Calculated properties

r2SCAN+rVV10 predicts that the etch step *RuO2F + *F → RuO2F2(g) (the Ru is an adatom, and takes F from the terrace) on Ru(0001) with 4.0 F per nm² on its terrace (1.01 nm² cell) (remark: not checked against measurements) has a reaction energy including product desorption of 5.53 eV.

optB88-vdW//rev-vdW-DF2 gives N(CH3)2* + O* → CH3NCH2* + OH* on Mo(110) (remark: not checked against measurements) an energy of reaction with all species adsorbed separately of 0.42 eV.

optB88-vdW//rev-vdW-DF2 predicts that CCHCHCHC* dissociation into CHCHC* and CHC* on Rh(211) (remark: not checked against measurements) has an energy of reaction with all species adsorbed separately of -0.01 eV.

HSE06-D3(BJ)//r2SCAN+rVV10 predicts that the etch step (*Si)2(*SiI)SiI → the surface without it + SiI2(g) (SiI2 leaving, with its neighbour's I; once the site has reacted with 1 I2) on bare Si(100) slab with p(2×2) buckled dimer rows (1.18 nm² cell) (remark: not checked against measurements; for the first to leave a perfect terrace; it's only for a move to another site) has a ΔE to the adsorbed final state, prior to desorption of 3.15 eV.

ωB97M-V//r2SCAN+rVV10 gives the reaction [C4H9O3P]H* + Ru(EtCp)(dmpd) → [C4H9O3P]Ru(EtCp)* + Hdmpd (Ru(EtCp)(dmpd) = (2,4-dimethylpentadienyl)(ethylcyclopentadienyl)ruthenium) at a full inhibitor layer of butylphosphonic acid (bound by BuPO3H2 + OH* → PC4H10O3* + H2O; 3.4 per nm²) on OH-terminated amorphous SiO2 (4.1 OH nm⁻²) (1.45 nm² cell) (remark: not checked against measurements; one patch of a glass that a learned potential made; the slab has a lower form) a reaction energy before product desorption, relative to the separated reactants of -0.55 eV.

r2SCAN+rVV10 predicts that the reaction HfCl4 → HfCl3* + Cl* at a full inhibitor layer of CF3COOH (bound by CF3COOH → C2O2F3* + ½ H2; 6.1 per nm²) on bare Cu(111) slab (1.48 nm² cell) (remark: not checked against measurements; the inhibitors move aside, over an unknown barrier) has a reaction energy before product desorption, relative to the separated reactants of -0.31 eV.

optB88-vdW//rev-vdW-DF2 predicts that the reaction CH3NH* → CH2NH* + H* on W(110) (remark: not checked against measurements) has an energy of reaction with all species adsorbed separately of -0.54 eV.

rev-vdW-DF2 predicts that the reaction Ir(MeCp)(chd)* + O* → Ir(cyclo[C(CH2)CHCHCHCH])(chd)* + OH* on Ir(111) (chd: 1,3-cyclohexadiene) (remark: this method puts whole depositions too far uphill) has an energy of reaction with all species adsorbed separately of -2.56 eV.